## diamond cubic Si (space group No. 227), V_{Si}, net spin 1 μB at charge +1 and 0 μB at charge 0
DFT-HSE06 results
remark: the spin is unsure; a lower electronic state was found; may be wrong, to judge by measurements; such values missed their lab check
effective phonon frequency ħΩ for charge state +1 in the +1/0 configuration coordinate diagram: 14 meV
relaxation energy in charge state 0, from the equilibrium geometry of charge state +1: 0.59 eV
electron–phonon coupling strength (Huang–Rhys factor) in charge state 0, from the geometry of charge state +1: 38
effective phonon frequency ħΩ for charge state 0 in the +1/0 configuration coordinate diagram: 15 meV
emission linewidth at 0 K for electron capture by the +1 charge state: 0.14 eV

## single Y atom adsorbed on a suspended 2H-WS2 monolayer
DFT-HSE06 results
remark: the same atoms are lower as another defect; not checked against measurements
binding energy of the free neutral atom to the sheet (positive if bound): 1.35 eV

## an isolated pair of neutral F and Ga atoms, lowest electronic state found, spin-unrestricted
scalar-relativistic r2SCAN results
number of unpaired electrons (n_α − n_β) at r = 1 Å: 0.00
number of unpaired electrons (n_α − n_β) at r = 1.1 Å: 0.00
number of unpaired electrons (n_α − n_β) at r = 1.2 Å: 0.00
number of unpaired electrons (n_α − n_β) at r = 1.3 Å: 0.00
number of unpaired electrons (n_α − n_β) at r = 1.4 Å: 0.00
number of unpaired electrons (n_α − n_β) at r = 1.5 Å: 0.00

## reaction CH3CH2CH2CH3* → CH3CH2CH2CH2* + H* on Si-terminated ZrSi2(021) (axes c < a < b)
r2SCAN+rVV10//rev-vdW-DF2 results
remark: not checked against measurements
reaction energy for separately adsorbed reactants and products: -0.95 eV

## gas-phase dissociation Al(vinyl)3 → Al(vinyl)2 + C2H3
CCSD(T)//ωB97X-D3(BJ) results
remark: not checked against measurements
bond cleavage energy at 0 K: 3.97 eV

## Si dangling bond (backed by two O and one Si) with added F near the interface of SiO2 on Si(111), 1.4 Å into the amorphous SiO2 from interface 1
HISS results
remark: one site in one model; the site was built around H, so may be tight; a lower structure may be missing; not checked against measurements
energy of the passivation reaction with respect to free F2 molecules, for a Fermi level at the center of the Si bandgap (negative values exothermic): -6.00 eV
ΔE_rxn for passivation (HF in, 1/2 H2 out, E_F at Si midgap, neg. = exothermic): -2.96 eV

## amorphous In-Ga-O with In:Ga = 1:5, Ga atom (bonded to 4 O; 2.29 Å from the defect) at interstitial H (charge +1; as a hydroxyl; nearest metals Ga at 2.3 Å, Ga at 2.4 Å, Ga at 2.5 Å, Ga at 2.8 Å and Ga at 3.4 Å)
DFT-r2SCAN results
remark: not checked against measurements; a learned potential made the glass; includes a lasting rearrangement of the glass; without the cell's charged background, about 0.2 eV higher per unit of positive charge; with the core hole its sign may differ
initial-state Ga 1s core-level binding energy shift relative to the Ga average in the defect-free film: -0.01 eV
defect-induced initial-state shift in the Ga 1s binding energy of the same atom: -0.10 eV

## gas-phase reaction WOBr → WBr + O
ωB97M(2)//PBE0-D3(BJ) results
remark: not checked against measurements
ΔH_298K of reaction: 747.3 kJ/mol

## amorphous In-Ga-Zn-O (In:Ga:Zn = 1:3:2), O atom (bonded to 2 Ga and 1 Zn at 1.83 to 1.96 Å) (the higher in coupling of 2 such), defect-free, quenched sample 7
HSE06 on r2SCAN geometries results
remark: such values missed their lab check; a learned potential made the glass
¹⁷O quadrupole coupling C_Q (eQV_zz/h): 5.32 MHz

## H2S adsorbed on β-Si3N4(0001) with 6.0 F and 6.0 NH per nm², coverage 0.67 per nm², intact
r2SCAN+rVV10 results
Q_Bader(adsorbate), net: 0.04 e
shift in the local vacuum level above the surface upon adsorption: -0.13 eV

## Ge-I, V_{Ge}–V_{Ge} center, at the measured lattice, charge -3, spin 1/2, about C1 symmetry, nucleus: Ge with 3 Ge at 2.48 to 2.52 Å, 3.29 Å from the atom with the most spin
PBEsol on HSE06 geometries results
remark: probably depends on the cell's size; sensitive to the k-mesh
Voronoi spin population of the atom: 0.050 electrons

## the reaction SiHOC(CH3)(CHC(CH3)(O))* → acac* + SiH* on Mo(321), acac: acetylacetonate
harmonic transition-state theory on r2SCAN+rVV10//rev-vdW-DF2 results
remark: the same calculation in rev-vdW-DF2 missed its lab check on barriers; no saddle, as the path falls straight to the products
log10(k_1/s⁻¹), forward step, T = 200 °C: 11.2
log10(k_1/s⁻¹), forward step, T = 300 °C: 11.5
log10(k_1/s⁻¹), forward step, T = 400 °C: 11.7
common logarithm of the rate constant of the back reaction in s⁻¹ per site, at 300 °C and unit coverages: 6.2

## antiparallel PtS2 bilayer undergoing an interlayer translation from the AbC AcB to the AbC BaC registry, at -2% biaxial strain, sites lettered from the bottom, anions in capitals
rev-vdW-DF2 results
remark: not checked against measurements; sensitive to the choice of valence shells
shear-type domain boundary energy (Frenkel-Kontorova): 0.858 eV/nm
tensile domain wall energy (Frenkel-Kontorova model): 1.474 eV/nm
tensile domain wall thickness in the FK model: 5.15 nm

## amorphous InGaZnO4 of low density (5.24 g/cm³), O atom (bonded to 2 In and 2 Ga; to 1 In and 2 Ga without the defect; 2.70 Å from the defect) at an O vacancy holding one H (charge -1; as H on metal; the missing O was bonded to 2 Ga and 1 Zn; nearest metals Zn at 1.5 Å, Ga at 1.7 Å, Ga at 2.1 Å, In at 3.3 Å and In at 3.8 Å)
LAK on r2SCAN geometries results
remark: such values missed their lab check; a learned potential made the glass; metals trap two of the electrons, and in HSE06 such forms are almost never as stable as charge +1
¹⁷O quadrupole coupling C_Q (eQV_zz/h): -2.81 MHz

## Cu2O(100) with 5.6 bridging OH per nm² (a model of copper's native oxide), carrying the product of O-H* + MoCl5 → O-MoCl4* + HCl, reaction MoCl4* + H2 → MoHCl3* + HCl, 1.43 nm² cell
r2SCAN+rVV10 results
remark: not checked against measurements
final-state energy with products adsorbed, relative to reactants at infinite separation: 1.04 eV
reaction energy to the fully separated products, referenced to the separated reactants: 1.40 eV
desorption energy of the gaseous by-product: 0.36 eV

## gas-phase reaction BMe2(NEtMe) → BHMe2 + MeN=CHMe
ωB97M-V//PBE0-D3(BJ) results
remark: not checked against measurements
Δ‡H at 298 K (one step): 228.9 kJ/mol
Gibbs free energy of activation at 298 K and 1 bar (one step): 233 kJ/mol
Gibbs free energy of activation at 500 K and 1 bar (one step): 234 kJ/mol
Gibbs free energy of activation at 700 K and 1 bar (one step): 235 kJ/mol

## AlN(10-10) with full NH2 coverage of the surface Al sites and full H coverage of the surface N sites (one per site), reaction N-AlMe(OiPr)* + H → N-AlMe(OCMe2)* + H2 (hydrogen abstraction by a radical; following N-H* + AlMe2(OiPr) → N-AlMe(OiPr)* + CH4; the grafted Al is bonded to one N and one NH2 of the surface), 0.93 nm² cell
ωB97M-V//r2SCAN+rVV10 results
remark: not checked against measurements; no saddle was found
ΔE‡_overall, largest rise from any state to a subsequent one, desorption step included: 0.08 eV

## substitutional Rh on the Ru site in amorphous Ru50Ti50, mean over sites
DFT-r2SCAN results
remark: this method missed its lab check; a learned potential made the glass; sites were chosen for an easy hop of the host's atom
relative activation energy for vacancy hopping vs Ru (barrier difference less binding): -0.25 eV

## 180° ferroelectric domain wall lying in the (31-40) plane of wurtzite BN, an IDB* with a kink every 3½ cells, whose step moves those kinks, at -2% biaxial strain across the polar axis
r2SCAN+rVV10 results
remark: not checked against measurements; small changes of the gap are unreliable
calculated band gap E_g (of a single domain, on the supercell's k-mesh): 5.61 eV
calculated band gap E_g (with the walls, on the supercell's k-mesh): 5.57 eV
valence band maximum referenced to the monodomain VBM: -0.01 eV
ΔE_CBM (vs. single domain): -0.06 eV

## clean NiAl(110) slab, Ti atom (bonded to 4 I, and to Ni of the surface) of intact adsorbed TiI4, coverage 1.08 per nm²
r2SCAN+rVV10 results
remark: at best metastable, as a reacted form is lower
Ti-I bond length (min): 2.73 Å
largest bonded Ti–I distance: 2.82 Å
distance from adsorbate Ti to the bonded surface Ni atom: 2.26 Å
height relative to the topmost heavy atom of the surface before adsorption: 2.1 Å

## wurtzite ZnO doped with 8.33% Be on the cation sites, (0001) film at -2% biaxial strain, one quasi-random Zn44Be4O48 cell
DFT-r2SCAN results
remark: not checked against measurements
ε_⊥^S (static, E ⊥ c): 8.38
static dielectric tensor component ε_33 at fixed strain: 9.18

## gas-phase dissociative electron attachment e⁻ + WO(NMe2) → W(NMe2) + O⁻
r2SCAN-D4//ωB97X-D3(BJ) results
remark: not checked against measurements
thermodynamic threshold (T = 0 K): 6.30 eV

## cubic Ir (space group No. 225), V_{Ir}^{0}
RPBE on r2SCAN geometries results
remark: not checked against measurements
formation energy E_f: 1.48 eV

## gas-phase dissociative electron attachment e⁻ + SnCl2(NEt2) → SnCl2⁻ + NEt2
B2GP-PLYP-D3(BJ)//ωB97X-D3(BJ) results
remark: not checked against measurements
thermodynamic threshold (T = 0 K): -0.48 eV